Calculated properties

transition-state theory on r2SCAN+rVV10 predicts that the reaction [C2H3O2]* + Ti(NMe2)4 → NMe2* + [C2H3O2]Ti(NMe2)3 (Ti(NMe2)4 = tetrakis(dimethylamido)titanium) at a full inhibitor layer of acetic acid (bound by AcOH + OH* → C2H3O2* + H2O; 3.4 per nm²) on a-SiO2 (4.1 OH/nm²) (1.45 nm² supercell, gas pressure 10 Pa) (remark: not checked against measurements; from a constrained structure, not a true saddle; one patch of a glass that a learned potential made; the separated products may be too high; the slab has a lower form; with estimated vibrations) has a log10 of the net rate per site in s⁻¹ at 150 °C, ignoring competing reactions of -7.0, a log10 of the net rate per site in s⁻¹ at 250 °C, ignoring competing reactions of -6.9 and a log10 of the net rate per site in s⁻¹ at 350 °C, ignoring competing reactions of -6.8.